Calculated properties

| crystal | symmetry | case | functional | remark | result |
|---|---|---|---|---|---|
| Mo(110) with O occupying threefold hollows at half-monolayer coverage, (2×1) | - | band of the wag of NH2 bonded to Mo and N (one mode per cell) at the reacting site after the step N2H4 → NHNH2* + H* (N2H4 dissociates at a bond to H), 1.1 nm² surface cell | r2SCAN+rVV10 | the product may have lower forms | share of the named motion in the band 70 % |
| β-Ga2O3 | C2/m | Rh on Ga's site, octahedral Ga site, neutral, 1e20 defects/cm³ | r2SCAN + T-matrix and Boltzmann transport | this method missed its lab check | mean phonon-defect scattering rate from the force-constant change alone (1.5 THz) 0.38 ns⁻¹; mean phonon-defect scattering rate from the force-constant change alone (2 THz) 1.3 ns⁻¹; mean phonon-defect scattering rate from the force-constant change alone (3 THz) 5.3 ns⁻¹; mean phonon-defect scattering rate from the force-constant change alone (4 THz) 22 ns⁻¹; mean phonon-defect scattering rate from the force-constant change alone (6 THz) 43 ns⁻¹ |
| amorphous oxide with a metal composition of In:Ga:Zn = 4:1:1 | - | O atom (neighbours Zn at 1.91 Å (which has 4 O), In at 2.07 Å (5 O), In at 2.15 Å (4 O); 3.46 Å from the defect) at an O vacancy (charge 0; the missing O was bonded to 3 In and 1 Zn; nearest metals In at 1.9 Å, In at 2.2 Å, Zn at 2.5 Å, In at 2.6 Å and Ga at 3.2 Å) | HSE06 on r2SCAN geometries | such values missed their lab check; a learned potential made the glass | quadrupole coupling C_Q of ¹⁷O 5.14 MHz; field-gradient asymmetry η 0.38 |
| amorphous oxide with a metal composition of In:Ga:Zn = 1:4:1 | - | H atom (of a hydroxyl; nearest O at 0.981 and 1.80 Å; its O has Ga at 2.00 Å (which has 5 O), Zn at 2.00 Å (4 O), Zn at 2.12 Å (4 O)) at interstitial H (charge -1; as a hydroxyl; nearest metals Zn at 2.4 Å, Ga at 2.5 Å, Zn at 2.6 Å, Ga at 2.6 Å and In at 3.1 Å) | HSE06 on r2SCAN geometries | such values missed their lab check, which had only other elements; a learned potential made the glass; metals trap two of the electrons, and in HSE06 such forms are almost never as stable as charge +1; includes a lasting rearrangement of the glass | quadrupole coupling C_Q of ²H 0.239 MHz; field-gradient asymmetry η 0.01 |
| RuCl2(CO)3 adsorbed on Ru(0001) precovered with 11.8 Si per nm² | - | 1.02 nm² cell | rev-vdW-DF2 | the surface itself rearranges; an adsorbed state may be short-lived; it may split as it lands; the layer has a lower arrangement that the search missed | net Bader charge on the adsorbate -1.72 e; work function change on adsorption 0.10 eV; highest harmonic wavenumber of the adsorbate 2035 cm-1 |
| fluorinated (101) surface of anatase TiO2 carrying 5.2 terminal (singly bonded) and 5.2 bridging F per nm² | - | intact adsorbed EtOH, 0.86 nm⁻² coverage | r2SCAN on r2SCAN+rVV10 geometries | - | shift of the vacuum level by the adsorbate (relative to the adsorbate-free surface) -0.97 eV |
| abstraction reaction Nb(CH3)3Cl2 + CH3 → Nb(CH2)(CH3)2Cl2 + CH4 in the gas phase | - | - | transition-state theory with Eckart tunneling on PW6B95-D3(BJ)//ωB97X-D3(BJ) | not checked against measurements | log10 of the rate constant in cm³ molecule⁻¹ s⁻¹ (100 °C, high-pressure limit) -15.4; log10 of the rate constant in cm³ molecule⁻¹ s⁻¹ (200 °C, high-pressure limit) -14.9; log10 of the rate constant in cm³ molecule⁻¹ s⁻¹ (300 °C, high-pressure limit) -14.5; log10 of the rate constant in cm³ molecule⁻¹ s⁻¹ (400 °C, high-pressure limit) -14.2 |
| Sn replacing Cu at the coincidence interface between the Al-terminated (001) face of θ-phase CuAl2 and a graphene bilayer | - | 1 solute atom/1.08 nm², supercell matching 3:20 surface cells, rotation θ = 15°, ε(graphene) = 3.5%, -0.4% | r2SCAN+rVV10 | not checked against measurements; an idealized interface, with no sites tried inside the graphene | free-surface segregation energy from a substitutional site in bulk CuAl2 (negative if bound) (solute on the CuAl2 fracture surface) -1.50 eV |
| ordered Hf0.5Zr0.5O2 | Pc, monoclinic | complex of Y on the Zr site and Y on the Zr site, polar orthorhombic phase, Hf and Zr in alternate (001) planes, charge -1, spin 1/2, about C1 symmetry, nucleus: O with 2 Hf at 2.05 to 2.25 Å and 1 Zr at 2.18 Å, 2.38 Å from the atom with the most spin | PBEsol on HSE06 geometries | this charge is never the stable one | isotropic ¹⁷O hyperfine coupling a -20.7 MHz; axial ¹⁷O hyperfine coupling b (A∥ = a + 2b) -38.7 MHz; quadrupole coupling eQVzz/h of ¹⁷O -3.51 MHz; net spin on the atom (in its Voronoi cell) 0.251 electrons |
| amorphous oxide with a metal composition of In:Ga:Zn = 10:1:1 | - | O atom (bonded to 3 In; 3.93 Å from the defect) at interstitial H (charge +1; as a hydroxyl; nearest metals In at 2.5 Å, In at 2.6 Å, In at 2.6 Å, In at 2.7 Å and In at 3.2 Å) | LAK on r2SCAN geometries | such values missed their lab check; a learned potential made the glass | quadrupole coupling C_Q of ¹⁷O 4.36 MHz |
| hydroxylated α-cristobalite SiO2(101) (single silanols, 4.9 OH/nm²) | - | reaction O-InMe2* + N2O → O-InMe(OMe)* + N2 (oxidant's insertion; following O-H* + InMe3 → O-InMe2* + CH4; the grafted In is bonded to one O and one OH of the surface), cell area 1.63 nm² | transition-state theory on RPBE//r2SCAN+rVV10 | not checked against measurements | log10 of the rate of crossing the barrier in s⁻¹ (from the gas at 1 Torr, per free site, 100 °C) -25.9; log10 of the rate of crossing the barrier in s⁻¹ (from the gas at 1 Torr, per free site, 200 °C) -19.8; log10 of the rate of crossing the barrier in s⁻¹ (from the gas at 1 Torr, per free site, 300 °C) -15.8; log10 of the rate of crossing the barrier in s⁻¹ (from the gas at 1 Torr, per free site, 400 °C) -12.9 |
| C | Fd-3m | Co on C's site, charge 0, spin 1/2, about C2v symmetry, nucleus: Co with 4 C at 1.73 to 1.75 Å, part of the defect and with the most spin | r2SCAN on HSE06 geometries | transition-metal guests' couplings missed their lab check; the orbital term is left out, and may be large; in a test radical the isotropic part was over 25% off the all-electron value | isotropic ⁵⁹Co hyperfine coupling a -23.3 MHz; axial ⁵⁹Co hyperfine coupling b (A∥ = a + 2b) -122 MHz |
| cubic diamond (Fd-3m) with 3.12% substitution of C by Ga (dopant density 5.5×10²¹ cm⁻³) | - | neutral dopants on a regular lattice, r2SCAN cell of the dopant-free crystal, SOC off | TASK on r2SCAN geometries | not checked against measurements | computed band gap of the undoped host 4.302 eV |
| hydrogen-terminated silicon (110) with one Si-H bond per top-layer atom | - | etch step (*Si)(*SiH)2SiH + Br2(g) → (*SiH)2SiHBr + *SiBr (Br2 breaking the Si-Si back bond), cell area 1.25 nm² | HSE06-D3(BJ)//r2SCAN+rVV10 | its k-points omit Γ, so the gap may be too wide | computed gap of the thin slab with its surface states (before the step) 2.51 eV; highest occupied level of the slab (before the step, relative to vacuum) -5.54 eV; lowest unoccupied level of the slab (before the step, relative to vacuum) -3.03 eV; computed gap of the thin slab with its surface states (after the step, with any gaseous product gone) 2.53 eV; highest occupied level of the slab (after the step, with any gaseous product gone, relative to vacuum) -5.96 eV; lowest unoccupied level of the slab (after the step, with any gaseous product gone, relative to vacuum) -3.43 eV |
| Al(N(CH3)2)2(CH3) adsorbed on Al-terminated Al3Ti(110) precovered with 8.6 C per nm² | - | supercell area of 1.4 nm² | rev-vdW-DF2 | this method missed its lab check on clean surfaces; the surface itself rearranges; the layer rearranges into a lower form than its reference; the layer has a lower arrangement that the search missed; may include a further rebuilding of the surface | adsorption energy (negative if bound) -4.34 eV; change in adsorption energy from the clean surface (positive if weaker) -1.73 eV |
| intergranular diffusion of C in fcc Ir along the (321)[-111] symmetric tilt CSL boundary (Σ7) | - | - | DFT (PBEsol) | the same calculation in r2SCAN missed its lab check | segregation energy from its most stable site in bulk Ir (negative if bound) -1.38 eV |
| Pd in place of one Ni atom 4.3 Å below the Al-terminated NiAl(100) surface | - | - | rev-vdW-DF2 | - | height of Pd above the clean surface's top atoms -4.26 Å; displacement of Pd from the lattice site 0.04 Å; distance from Pd to the nearest Al 2.56 Å; distance from Pd to the nearest Ni 2.88 Å; Bader charge of Pd -2.09 e; largest displacement of a host atom 0.12 Å |
| the gas-phase dissociative electron attachment e⁻ + Zr(OMe)4(SMe2) → Zr(OMe)3(SMe2) + OCH3⁻ | - | - | r2SCAN-D4//ωB97X-D3(BJ) | not checked against measurements | thermochemical threshold energy at 0 K 3.19 eV |
| monolayer SnSe2 on a polar monolayer of α-In2Se3-type In2Te3 | - | 2×2 on √3×√3 cells, rotated by 30°, the polar layer strained to fit, the polar layer's dipole towards SnSe2, which lies on its fourfold side | optB86b-vdW | not checked against measurements; rough, as the gap is nearly or fully closed; sensitive to the choice of valence shells | interlayer binding energy 16.15 meV/Å²; interlayer spacing between the facing atomic planes 3.430 Å |
| amorphous In-Zn oxide (In:Zn = 1:3) | - | In atom (bonded to 5 O; 2.85 Å from the defect) at interstitial H (charge -1; as a hydroxyl; nearest metals Zn at 2.5 Å, Zn at 2.6 Å, Zn at 2.7 Å, Zn at 2.7 Å and Zn at 2.8 Å) | r2SCAN meta-GGA | such values missed their lab check, which had only other elements; a learned potential made the glass; it may ionize in a larger cell; metals trap two of the electrons, and in HSE06 such forms are almost never as stable as charge +1; includes a lasting rearrangement of the glass | quadrupole coupling C_Q of ¹¹⁵In 149 MHz; field-gradient asymmetry η 0.77 |
| abstraction reaction Pt(CH3)2(CO)2 + NH2 → Pt(CH2)(CH3)(CO)2 + NH3 in the gas phase | - | - | transition-state theory with Eckart tunneling on ωB97M-V//ωB97X-D3(BJ) | not checked against measurements | log10 of the reaction probability per collision (100 °C, high-pressure limit) -7.3; log10 of the reaction probability per collision (200 °C, high-pressure limit) -6.8; log10 of the reaction probability per collision (300 °C, high-pressure limit) -6.4; log10 of the reaction probability per collision (400 °C, high-pressure limit) -6.0 |
| alpha-alumina | - | complex of an O vacancy and Ga on the Al site, total spin moment of 1 μB in the +1 charge state and 0 μB in the 0 charge state | HSE06 hybrid DFT | one charge is never the lowest (negative U); such energies were too low in their lab check | vertical emission energy if radiative (electron capture at charge +1) 3.06 eV; vertical photoionization energy (electron release from charge 0) 6.69 eV; vertical emission energy if radiative (hole capture at charge 0) 1.43 eV; vertical photoionization energy (hole release from charge +1) 5.05 eV |
| Rh(CO)3⁺ + SiH3 + 2e⁻ channel in electron ionization of gas-phase Rh(SiH3)(CO)3 | - | - | CCSD(T)//ωB97X-D3(BJ) | not checked against measurements | thermochemical threshold energy at 0 K 10.33 eV |
| 4H-silicon carbide | P63mc, hexagonal | Re on the C site, polytype 4H, Re relaxed away from the quasi-cubic C position, defect charge +1, 2 unpaired electrons, phonon scattering by carriers excluded, mean over directions | PBEsol (partly with r2SCAN force constants) + T-matrix and Boltzmann transport | the same calculation in r2SCAN missed its lab check on dopants that give free carriers; the defect's scattering is probably a little low; leaves out scattering by the defect's spin or reorientation; from a small supercell, whose images affect the defect strongly | threshold defect concentration (lowering the lattice thermal conductivity at 300 K by 10%) 7.4e+17 cm⁻³; threshold defect concentration (lowering the lattice thermal conductivity at 300 K by 50%) 1.8e+19 cm⁻³ |